Simulation summary

| Formula | Space group | System | Method | Remark | Result |
|---|---|---|---|---|---|
| Nb3W3Mo2 | Immm, no. 71 | (010) facet, 9.0 Å thick layer | HSE12 | doubtful: it includes the strain energy of another functional's geometry | surface formation energy 3.19 J m-2 |
| MgMn2Cl6 | C2/m, no. 12 | - | LDA | not the ground state; doubtful | hole effective mass (harmonic mean over directions) 2.918 m_e |
| Pb4Cd3SnSe8 | Pm, no. 6 | neutral Pb vacancy defect (site 3 of 4), relative to the pure elements, supercell of 32 atoms | LDA | doubtful: it includes the strain energy of another functional's geometry | formation energy 2.14 eV |
| SnHfSe3 | P21/m | sheet, 1 layer | r2SCAN+rVV10 | - | ionization potential (IP) 5.18 eV |
| L10 NiPt | P4/mmm, no. 123 | Ni-site Nb, site fraction 1/16 | vdW-DF2 | - | DOS within ~0.4 eV of E_F 1.460 states/eV per atom; spin polarization near E_F -22.42 %; net spin magnetic moment per cell 10.34 μB; maximum local spin moment 0.529 μB |
| BaCa2Zn2Ga2 | R-3m, no. 166 | neutral Ga vacancy defect, 28-atom host supercell | HSE06 | doubtful: the average over energy may be far from the value at the Fermi level itself, and can even change the other way | DOS within ~0.4 eV of E_F 0.365 states/eV per atom |
| Ga4AlN3P2 | C2, no. 5 | - | PBEsol | - | atomic volume 14.3 Å³/atom |
| Zr2NiZn3 | P63/mmc, no. 194 | - | HSE06 | - | DOS within ~0.4 eV of E_F 0.570 states/eV per atom |
| MgCd3SSe3 | Pm | - | LDA | doubtful: it includes the strain energy of another functional's geometry | formation energy -0.72 eV atom⁻¹ |
| Ca5Al4 | C2/m, no. 12 | - | LDA | - | DOS within ~0.4 eV of E_F 0.757 states/eV per atom |
| Ga5Al3N7P | P3m1 | Fe substituting for Ga (site 2 of 5), 20% Fe | SCAN | doubtful: the moment doesn't fit the electron count, so bands are partly filled on this k-mesh | net spin magnetic moment per cell 4.602 μB; maximum local spin moment 3.837 μB |
| Mg7Zn | P-6m2, no. 187 | neutral antisite Zn on the Mg sublattice (site 1 of 3), 48-atom host supercell, Zn-rich regime | SCAN+rVV10 | doubtful: it includes the strain energy of another functional's geometry | formation energy 0.03 eV |